bare Co(0001), surface Co atom (bonded to 9 Co, and to S of the adsorbate; 0.1 Å above the adsorbate-free surface's top heavy atom; one of 2 alike) beside intact adsorbed BuSH, coverage 1.19 per nm²; RPBE ΔSCF on r2SCAN+rVV10 geometries (remark: its lab check passed, but had no case like this; at best metastable, as a reacted form is lower; about the mean of a spin-split line); Co 2p3/2 core-level shift with respect to the substrate line: -0.13 eV